DFT results

formula, symmetry, method, average volume per atom [A^3/atom]
MoP4, C2/c, r²SCAN, 16